DFT results

When O_i–Zr_Y in cubic yttria (charge 0, spin 1/2, on the Y site with 6 O at a mean 2.28 Å, about C1 symmetry, nucleus: Y with 6 O at 2.25 to 2.30 Å, 4.15 Å from the atom with the most spin) is calculated with r2SCAN on HSE06 geometries (remark: this charge is never the stable one; the isotropic part lacks core polarization), the isotropic HFCC of ⁸⁹Y is -4.00 MHz and the ⁸⁹Y uniaxial hyperfine constant (A∥ − a_iso)/2 is -1.66 MHz.